Simulation summary

1. bixbyite indium oxide in Ia-3, substitutional N on the O site neighboring substitutional Zn on the In site (N_O–Zn_In), charge +1, spin 1/2, on the In site with 6 O at a mean 2.19 Å, about C1 symmetry, nucleus: O with 1 Zn at 2.02 Å and 3 In at 2.13 to 2.24 Å, 3.16 Å from the atom with the most spin: r2SCAN on HSE06 geometries (remark: in a test radical the isotropic part was over 25% off the all-electron value) ¹⁷O isotropic hyperfine coupling constant -11.0 MHz, ¹⁷O anisotropic hfi parameter (A∥ − a)/2 -4.12 MHz
2. wurtzite GaN in P63mc, B on Ga's site next to Fe on Ga's site, charge -1, spin 2, about C1 symmetry: HSE06 combined contribution of all boron atoms to the net spin magnetisation 0.00 electrons, combined contribution of all iron atoms to the net spin magnetisation 3.65 electrons, combined contribution of all gallium atoms to the net spin magnetisation 0.07 electrons, combined contribution of all nitrogen atoms to the net spin magnetisation 0.28 electrons
3. gaseous ZnH(OMe), name: hydrido(methoxo)zinc: binary-encounter-Bethe (BEB) theory on G0W0 levels//ωB97X-D3(BJ) (remark: this method missed its lab check) maximum total EI cross section 8.28 Å²
4. aqueous cleavage of the Si-Si bond of SiH(OH)-SiH2 in the ring SiH(OH)(SiH2)5 (a cluster model of amorphous silicon) by F⁻, 3 additional explicit H₂O, etchant at 1 mol L⁻¹, associative reaction path: ωB97M-V/C-PCM//B3LYP-D4 (remark: this method missed its lab check; no saddle was found, so a constrained structure stands in for it) Gibbs energy change from the separated reactants to transition state 2 (Si–Si bond scission) at 25 °C 35.7 kJ/mol
5. decomposition of surface-bound CH3CH2CH2CH3 to surface-bound CH3CH2CH2CH2 and hydrogen adatom on Rh(100): harmonic transition-state theory on optB88-vdW//rev-vdW-DF2 (remark: the same calculation in rev-vdW-DF2 missed its lab check on barriers) decadic logarithm of the forward rate coefficient in s⁻¹ at 200 °C 7.3, decadic logarithm of the forward rate coefficient in s⁻¹ at 300 °C 8.2, decadic logarithm of the forward rate coefficient in s⁻¹ at 400 °C 8.8, common logarithm of the rate constant of the back reaction in s⁻¹ per site, at 300 °C and unit coverages 7.9, log10 of the reaction probability per gas-surface collision at 300 °C -1.8
6. isolated Ga atom on substrate-free 1H-MoTe2 single layer with a through-thickness Te divacancy, one Te atom missing from each face at the same lateral site, as-landed position, N_sheet = 61 with PBC: r2SCAN+rVV10 HOMO level, with the atom-side vacuum level as zero -4.76 eV, lowest unoccupied eigenvalue aligned to the electrostatic vacuum potential on the atom's side -4.23 eV
7. cubic zinc telluride, substitutional F on the Te site (F_Te), charge state +1, off-center F, free-carrier scattering neglected, defect concentration 1×10²⁰ cm⁻³: HSE06 (partly with r2SCAN force constants) + T-matrix and Boltzmann transport (remark: the same calculation in r2SCAN missed its lab check on dopants that give free carriers; the defect's scattering is probably a little low) κL reduction at room temperature 62 %, increase in thermal resistivity at room temperature 91 m K/kW
8. interstitial O atom near the interface of Al2O3 with Al0.25Ga0.75N(0001), 5.9 Å into the Al0.25Ga0.75N from interface 1, the Ga face, (0001), of Al0.25Ga0.75N against Al2O3, bonded to 1 Al + 3 Ga at charge +2, bonded to 1 Al + 2 Ga at charge -2: HSE06 (remark: one site in one model; shallow levels aren't counted; includes a wider rearrangement of the stack; the defect moves or rebonds away from this site; its depth differs with its charge) equilibrium trap charge state with the Fermi level at Ev of Al0.25Ga0.75N 2 e, thermodynamically stable charge state at EF = E_CBM in Al0.25Ga0.75N -2 e
9. IrF6 on the (100) surface of iridium: detailed balance with unit sticking on r2SCAN+rVV10//rev-vdW-DF2 (remark: the same calculation in rev-vdW-DF2 missed its lab check on binding energies) log10(k_des/s⁻¹) at 200 °C -13.8, log10(k_des/s⁻¹) at 300 °C -8.6, log10(k_des/s⁻¹) at 400 °C -5.0
10. amorphous ternary oxide containing indium and gallium in a mole ratio of 1 to 2, In atom (bonded to 5 O; to 6 O without the defect; 3.34 Å from the defect) at interstitial H (charge -1; as H on metal; nearest metals Ga at 1.8 Å, In at 2.1 Å, In at 2.4 Å, In at 3.3 Å and Ga at 3.5 Å): r²SCAN (remark: not checked against measurements; a learned potential made the glass; usually not the lowest form at this charge; includes a lasting rearrangement of the glass; without the cell's charged background, about 0.2 eV higher per unit of positive charge; with the core hole its sign may differ) In 1s binding energy shift in the initial-state approximation, relative to the In mean in the pristine film 0.09 eV, defect-induced initial-state shift in the In 1s binding energy of the same atom 0.27 eV
11. MgZnO2 in Pmc21, Si on Mg's site, an ordered alloy, with the pure elements as reservoirs: r2SCAN with HSE06 band edges (remark: not checked against measurements) formation energy for EF in the middle of the band gap -1.61 eV, favoured charge state with the Fermi energy at the middle of the band gap 2 e
12. extra O atom at an interstitial site near the amorphous SiO2/amorphous InGaZnO4 interface, depth of 3.7 Å in amorphous InGaZnO4 from interface 1, 1 O neighbor(s) in charge state +2, 2 Ga and 1 In neighbor(s) in charge state -2: HSE06 (remark: one site in one model; its depth differs with its charge; this method missed its lab check) A_iso(17O) of the atom with the highest spin population, q = -1 -55.6 MHz